DFT results

Q: What does r²SCAN+rVV10 give for the reaction HCl(g) → Cl(surface) + 1/2 H2(g) on Si(111), with one Cl on each top Si atom, after adsorbing 6.9 Cl per nm² (1.15 nm² cell) (remark: this method missed its lab check on metals; a rebuilt layer, which a real surface needn't reach)?
A: The mean reaction energy (from zero up to this coverage) is -0.30 eV.